Simulation summary

HSE06 + Boltzmann transport with a constant mean free path run on γ-MgAgSb, r2SCAN structure (remark: not checked against measurements; without dispersion, so weakly bound layers or chains may lie too far apart) finished: transverse orbital magnetoresistance Δρ/ρ at Bλ = 100 T nm (averaged over three axes) = 2.2 %, transverse orbital magnetoresistance Δρ/ρ at Bλ = 1000 T nm (averaged over three axes) = 86 %, three-axis-averaged longitudinal orbital magnetoresistance at Bλ = 100 T·nm = 1.5 %, three-axis-averaged longitudinal orbital magnetoresistance at Bλ = 1000 T·nm = 22 %
PBEsol + Boltzmann transport with a constant mean free path run on ordered Mg0.5Zn0.5Ag (space group Fm-3m), r2SCAN structure (remark: not checked against measurements) finished: transverse orbital magnetoresistance Δρ/ρ at Bλ = 100 T nm (averaged over three axes) = 0.81 %, transverse orbital magnetoresistance Δρ/ρ at Bλ = 1000 T nm (averaged over three axes) = 22 %, three-axis-averaged longitudinal orbital magnetoresistance at Bλ = 100 T·nm = 0.28 %, three-axis-averaged longitudinal orbital magnetoresistance at Bλ = 1000 T·nm = 9.9 %
r2SCAN + Boltzmann transport with a constant mean free path run on HfPtAl (space group P-62m), r2SCAN structure (remark: not checked against measurements) finished: transverse orbital magnetoresistance Δρ/ρ at Bλ = 100 T nm (averaged over three axes) = 0.79 %, transverse orbital magnetoresistance Δρ/ρ at Bλ = 1000 T nm (averaged over three axes) = 27 %, three-axis-averaged longitudinal orbital magnetoresistance at Bλ = 100 T·nm = 0.35 %, three-axis-averaged longitudinal orbital magnetoresistance at Bλ = 1000 T·nm = 9.5 %
r2SCAN+SOC + Boltzmann transport with a constant mean free path run on fcc Cs, r2SCAN structure (remark: not checked against measurements) finished: transverse orbital magnetoresistance Δρ/ρ at Bλ = 100 T nm (averaged over three axes) = 0.020 %, transverse orbital magnetoresistance Δρ/ρ at Bλ = 1000 T nm (averaged over three axes) = 0.54 %, three-axis-averaged longitudinal orbital magnetoresistance at Bλ = 100 T·nm = 0.024 %, three-axis-averaged longitudinal orbital magnetoresistance at Bλ = 1000 T·nm = 0.60 %
r2SCAN+SOC + Boltzmann transport with a constant mean free path run on Ta3B4 (space group Immm), r2SCAN structure, axes a < b < c (remark: not checked against measurements) finished: transverse orbital magnetoresistance Δρ/ρ at Bλ = 100 T nm (averaged over three axes) = 1.4 %, transverse orbital magnetoresistance Δρ/ρ at Bλ = 1000 T nm (averaged over three axes) = 39 %, three-axis-averaged longitudinal orbital magnetoresistance at Bλ = 100 T·nm = 0.70 %, three-axis-averaged longitudinal orbital magnetoresistance at Bλ = 1000 T·nm = 16 %
PBEsol + Boltzmann transport with a constant mean free path run on BaIrIn4 (space group Pmma), r2SCAN structure, axes b < c < a (remark: not checked against measurements) finished: transverse orbital magnetoresistance Δρ/ρ at Bλ = 100 T nm (averaged over three axes) = 2.1 %, transverse orbital magnetoresistance Δρ/ρ at Bλ = 1000 T nm (averaged over three axes) = 63 %, three-axis-averaged longitudinal orbital magnetoresistance at Bλ = 100 T·nm = 0.54 %, three-axis-averaged longitudinal orbital magnetoresistance at Bλ = 1000 T·nm = 11 %
HSE06 + Boltzmann transport with a constant mean free path run on YRuSi (space group Pnma), r2SCAN structure, axes b < a < c (remark: not checked against measurements) finished: transverse orbital magnetoresistance Δρ/ρ at Bλ = 100 T nm (averaged over three axes) = 1.3 %, transverse orbital magnetoresistance Δρ/ρ at Bλ = 1000 T nm (averaged over three axes) = 41 %, three-axis-averaged longitudinal orbital magnetoresistance at Bλ = 100 T·nm = 0.47 %, three-axis-averaged longitudinal orbital magnetoresistance at Bλ = 1000 T·nm = 11 %
PBEsol + Boltzmann transport with a constant mean free path run on dhcp La (space group P63/mmc), r2SCAN structure (remark: not checked against measurements; the structure isn't fully relaxed; the lattice has imaginary phonons at 295 K in one or more functionals) finished: transverse orbital magnetoresistance Δρ/ρ at Bλ = 100 T nm (averaged over three axes) = 4.5 %, transverse orbital magnetoresistance Δρ/ρ at Bλ = 1000 T nm (averaged over three axes) = 72 %, three-axis-averaged longitudinal orbital magnetoresistance at Bλ = 100 T·nm = 2.5 %, three-axis-averaged longitudinal orbital magnetoresistance at Bλ = 1000 T·nm = 34 %
LAK + Boltzmann transport with a constant mean free path run on NiZnSb (space group F-43m), r2SCAN structure (remark: not checked against measurements) finished: transverse orbital magnetoresistance Δρ/ρ at Bλ = 100 T nm (averaged over three axes) = 0.58 %, transverse orbital magnetoresistance Δρ/ρ at Bλ = 1000 T nm (averaged over three axes) = 18 %, three-axis-averaged longitudinal orbital magnetoresistance at Bλ = 100 T·nm = 0.54 %, three-axis-averaged longitudinal orbital magnetoresistance at Bλ = 1000 T·nm = 16 %
HSE06 + Boltzmann transport with a constant mean free path run on AuTe2I (space group Pmma), r2SCAN structure, axes b < c < a (remark: not checked against measurements; without dispersion, so weakly bound layers or chains may lie too far apart; its Fermi surface is small, so slight doping could change this greatly) finished: transverse orbital magnetoresistance Δρ/ρ at Bλ = 100 T nm (averaged over three axes) = 4.3 %, transverse orbital magnetoresistance Δρ/ρ at Bλ = 1000 T nm (averaged over three axes) = 250 %, three-axis-averaged longitudinal orbital magnetoresistance at Bλ = 100 T·nm = 0.21 %, three-axis-averaged longitudinal orbital magnetoresistance at Bλ = 1000 T·nm = 1.2 %
HSE06 + Boltzmann transport with a constant mean free path run on B2 HfRh, r2SCAN structure (remark: not checked against measurements; the lattice has imaginary phonons at 295 K in one or more functionals) finished: transverse orbital magnetoresistance Δρ/ρ at Bλ = 100 T nm (averaged over three axes) = 0.75 %, transverse orbital magnetoresistance Δρ/ρ at Bλ = 1000 T nm (averaged over three axes) = 21 %, three-axis-averaged longitudinal orbital magnetoresistance at Bλ = 100 T·nm = 0.41 %, three-axis-averaged longitudinal orbital magnetoresistance at Bλ = 1000 T·nm = 10 %
PBEsol + Boltzmann transport with a constant mean free path run on kotulskite (PdTe) (space group P63/mmc), r2SCAN structure (remark: not checked against measurements) finished: transverse orbital magnetoresistance Δρ/ρ at Bλ = 100 T nm (averaged over three axes) = 2.5 %, transverse orbital magnetoresistance Δρ/ρ at Bλ = 1000 T nm (averaged over three axes) = 47 %, three-axis-averaged longitudinal orbital magnetoresistance at Bλ = 100 T·nm = 1.4 %, three-axis-averaged longitudinal orbital magnetoresistance at Bλ = 1000 T·nm = 22 %
LAK + Boltzmann transport with a constant mean free path run on Al2CuMg (space group Cmcm), r2SCAN structure, axes a < c < b (remark: not checked against measurements) finished: transverse orbital magnetoresistance Δρ/ρ at Bλ = 100 T nm (averaged over three axes) = 1.8 %, transverse orbital magnetoresistance Δρ/ρ at Bλ = 1000 T nm (averaged over three axes) = 35 %, three-axis-averaged longitudinal orbital magnetoresistance at Bλ = 100 T·nm = 0.96 %, three-axis-averaged longitudinal orbital magnetoresistance at Bλ = 1000 T·nm = 18 %
PBEsol + Boltzmann transport with a constant mean free path run on Y4PdGa12 (space group Im-3m), r2SCAN structure (remark: not checked against measurements) finished: transverse orbital magnetoresistance Δρ/ρ at Bλ = 100 T nm (averaged over three axes) = 8.6 %, transverse orbital magnetoresistance Δρ/ρ at Bλ = 1000 T nm (averaged over three axes) = 210 %, three-axis-averaged longitudinal orbital magnetoresistance at Bλ = 100 T·nm = 5.7 %, three-axis-averaged longitudinal orbital magnetoresistance at Bλ = 1000 T·nm = 47 %
PBEsol + Boltzmann transport with a constant mean free path run on hexagonal Ni2Si, r2SCAN structure (remark: not checked against measurements; the lattice has imaginary phonons at 295 K in one or more functionals) finished: transverse orbital magnetoresistance Δρ/ρ at Bλ = 100 T nm (averaged over three axes) = 0.70 %, transverse orbital magnetoresistance Δρ/ρ at Bλ = 1000 T nm (averaged over three axes) = 19 %, three-axis-averaged longitudinal orbital magnetoresistance at Bλ = 100 T·nm = 0.39 %, three-axis-averaged longitudinal orbital magnetoresistance at Bλ = 1000 T·nm = 10 %
LAK + Boltzmann transport with a constant mean free path run on HfP2 (space group Pnma), r2SCAN structure, axes b < a < c (remark: not checked against measurements) finished: transverse orbital magnetoresistance Δρ/ρ at Bλ = 100 T nm (averaged over three axes) = 3.3 %, transverse orbital magnetoresistance Δρ/ρ at Bλ = 1000 T nm (averaged over three axes) = 83 %, three-axis-averaged longitudinal orbital magnetoresistance at Bλ = 100 T·nm = 1.8 %, three-axis-averaged longitudinal orbital magnetoresistance at Bλ = 1000 T·nm = 24 %